Within r2SCAN+rVV10, the (100) surface plane of Na₄TiTeSe₃ (Pnma, orthorhombic) is found to have a γ_surf of 0.30 J/m².
Ta2MoTe2S4 (R-3m) was studied in r2SCAN+rVV10 (remark: the magnetic order is undecided), where its highest magnetic moment on any atom equals 0.29 μB, its volume magnetization μ0M equals 0.08 T, its spin polarization ratio at the Fermi energy (absolute value) equals 44 % and its lowest energy among non-FM spin configurations, referenced to FM equals 0.0 meV per magnetic atom.
Within DFT (r2SCAN), In2TiO5 (Pnma) is found to have a ρ of 6.23 g/cc, a ΔE vs. competing phases of 0 meV per atom and an atomization energy per atom of 5.36 eV per atom. Experiment gives it a density of 6.25 g/cm³ (measured density).
Within DFT (r2SCAN), NiPdSi₂ (P2₁/m, monoclinic) is found to have a bulk modulus of 173 GPa.